## amorphous Al2O3 with 7.2 F per nm², surface Al atom (bonded to F and 3 O, and to O of the adsorbate; 1.5 Å below the adsorbate-free surface's top heavy atom) beside intact adsorbed AlMe2(OiPr), coverage 0.90 per nm²
r2SCAN on r2SCAN+rVV10 geometries results
remark: one small patch, and a learned potential made the glass; the surface is metastable, as it has a lower form; a bond of the surface opens
initial-state Bader charge of Al (no core hole): 2.52 e
final-state Bader charge of Al, including the core-hole charge: 2.97 e